formula; space group; theory; result
Pt₅Sc; Cmmm; r2SCAN meta-GGA; "ε_2^inter(3 eV) 16; ε_2^inter(5 eV) 8.9"
Ga₂Zn₈Au; C2/m; r2SCAN meta-GGA; "ε_2^inter(3 eV) 12; ε_2^inter(5 eV) 2.4"
GaMoTi; I4/mmm; r2SCAN meta-GGA; "ε_2^inter(0.5 eV) 61; ε_2^inter(0.75 eV) 42; ε_2^inter(1 eV) 38; ε_2^inter(1.25 eV) 36; ε_2^inter(1.5 eV) 35; ε_2^inter(2 eV) 26"
Cr₂CeB₆; Immm; r2SCAN meta-GGA; "ε_2^inter(0.5 eV) 71; ε_2^inter(0.75 eV) 69; ε_2^inter(1 eV) 46; ε_2^inter(1.25 eV) 33; ε_2^inter(1.5 eV) 28; ε_2^inter(2 eV) 19"
Y₄AsPSe₂; P2/m; r2SCAN meta-GGA; "ε_2^inter(3 eV) 5.6; ε_2^inter(5 eV) 8.0"
TaNiBa₂O₆; Fm-3m; r²SCAN+U; "ε_2^inter(0.5 eV) 18; ε_2^inter(0.75 eV) 9.1; ε_2^inter(1 eV) 4.4; ε_2^inter(1.25 eV) 3.1; ε_2^inter(1.5 eV) 1.9; ε_2^inter(2 eV) 0.26"
Al₇Au₂Mg₃; R-3m; r2SCAN meta-GGA; "ε_2^inter(3 eV) 12; ε_2^inter(5 eV) 2.6"
ordered Mg₀.₂Zn₀.₈Pt₃; P4/mmm; r2SCAN meta-GGA; "ε_2^inter(0.5 eV) 47; ε_2^inter(0.75 eV) 35; ε_2^inter(1 eV) 37; ε_2^inter(1.25 eV) 40; ε_2^inter(1.5 eV) 30; ε_2^inter(2 eV) 26"
Pt₄ScCa₂Ge₃; P-4m2; r2SCAN meta-GGA; "ε_2^inter(0.5 eV) 72; ε_2^inter(0.75 eV) 48; ε_2^inter(1 eV) 30; ε_2^inter(1.25 eV) 19; ε_2^inter(1.5 eV) 17; ε_2^inter(2 eV) 9.8"
Hf₁₀Ge₇; P-31m; r2SCAN meta-GGA; "ε_2^inter(3 eV) 15; ε_2^inter(5 eV) 11"
AuNi₄Tm; F-43m; r2SCAN meta-GGA; "ε_2^inter(0.5 eV) 68; ε_2^inter(0.75 eV) 51; ε_2^inter(1 eV) 56; ε_2^inter(1.25 eV) 41; ε_2^inter(1.5 eV) 39; ε_2^inter(2 eV) 24"
ordered SnTe₀.₅S₀.₅; R-3m; r²SCAN+rVV10; "ε_2^inter(3 eV) 20; ε_2^inter(5 eV) 4.3"
Sr2Ag3Zn4In; P-4m2; r2SCAN meta-GGA; "ε_2^inter(0.5 eV) 87; ε_2^inter(0.75 eV) 49; ε_2^inter(1 eV) 34; ε_2^inter(1.25 eV) 31; ε_2^inter(1.5 eV) 22; ε_2^inter(2 eV) 11"
SnAu₆Y; C2/m; r2SCAN meta-GGA; "ε_2^inter(3 eV) 9.4; ε_2^inter(5 eV) 6.4"
Sn₄In₃Ca₂; C2/m; r2SCAN meta-GGA; "ε_2^inter(0.5 eV) 98; ε_2^inter(0.75 eV) 63; ε_2^inter(1 eV) 48; ε_2^inter(1.25 eV) 45; ε_2^inter(1.5 eV) 45; ε_2^inter(2 eV) 26"
Al₅Si; P-62m; r2SCAN meta-GGA; "ε_2^inter(3 eV) 5.3; ε_2^inter(5 eV) 1.3"
AlAuCa₂; P2₁/m; r2SCAN meta-GGA; "ε_2^inter(0.5 eV) 96; ε_2^inter(0.75 eV) 44; ε_2^inter(1 eV) 24; ε_2^inter(1.25 eV) 16; ε_2^inter(1.5 eV) 14; ε_2^inter(2 eV) 8.0"
ordered Zr₁.₅Ti₀.₅Cu; P4mm; r2SCAN meta-GGA; "ε_2^inter(0.5 eV) 65; ε_2^inter(0.75 eV) 52; ε_2^inter(1 eV) 42; ε_2^inter(1.25 eV) 35; ε_2^inter(1.5 eV) 33; ε_2^inter(2 eV) 23"
YbBaPBr; R3m; r²SCAN+rVV10; "ε_2^inter(3 eV) 4.1; ε_2^inter(5 eV) 5.7"
Mo2Zn2Al7; C2/m; r2SCAN meta-GGA; "ε_2^inter(3 eV) 20; ε_2^inter(5 eV) 17"
InZn₁₂; I4/mmm; r2SCAN meta-GGA; "ε_2^inter(0.5 eV) 177; ε_2^inter(0.75 eV) 105; ε_2^inter(1 eV) 59; ε_2^inter(1.25 eV) 63; ε_2^inter(1.5 eV) 44; ε_2^inter(2 eV) 18"
NbTi₃B₄; Pm; r2SCAN meta-GGA; "ε_2^inter(0.5 eV) 30; ε_2^inter(0.75 eV) 17; ε_2^inter(1 eV) 14; ε_2^inter(1.25 eV) 15; ε_2^inter(1.5 eV) 18; ε_2^inter(2 eV) 20"
RuNi₃Ti₈; P4/mmm; r2SCAN meta-GGA; "ε_2^inter(0.5 eV) 64; ε_2^inter(0.75 eV) 52; ε_2^inter(1 eV) 37; ε_2^inter(1.25 eV) 36; ε_2^inter(1.5 eV) 31; ε_2^inter(2 eV) 25"
YbCeSe₃; Cmcm; r²SCAN+rVV10; "ε_2^inter(3 eV) 4.2; ε_2^inter(5 eV) 9.3"